Task: estimate the DFT-r2SCAN result for monoclinic GaAl5AsP5 (Cm) (remark: doubtful: it includes the strain energy of another functional's geometry).
Answer: ΔEf -0.3 eV per atom

Task: estimate the PET-OMat-S (machine-learned potential) result for the (001) monoclinic ZnWO4 surface (7.5-Å-thick slab).
Answer: surface energy γ 1.1 J/m²

Q: What does r²SCAN+rVV10 give for the Br_S defect (site 2 of 2) in trigonal In3GaSe2S2 (P3m1) (1 out of 8) (remark: doubtful: the moment doesn't fit the electron count, so bands are partly filled on this k-mesh)?
A: The total spin magnetic moment of the cell is 0.778 μB and the maximum site-projected spin moment is 0.049 μB.

Task: estimate the r²SCAN+D3(BJ) result for the (110) cubic LiZnP surface (F-43m) (6.1-Å-thick slab).
Answer: ionization potential 4.3 eV